DFT results

The reaction O-H* + HfI4 → O-HfI3* + HI at a full inhibitor layer of butylphosphonic acid (bound by BuPO3H2 + OH* → PC4H10O3* + H2O; 3.3 per nm²) on amorphous HfO2 with 6.7 OH/nm² (1.19 nm² periodic slab, gas held at 10 Pa) was studied in transition-state theory on HSE06-D3(BJ)//r²SCAN+rVV10 (remark: not checked against measurements; from a constrained structure, not a true saddle; one patch of a glass that a learned potential made; the true top may be higher; with estimated vibrations), where its log10[k(250 °C)/s⁻¹] for the adsorbed precursor state reacting equals 4.1.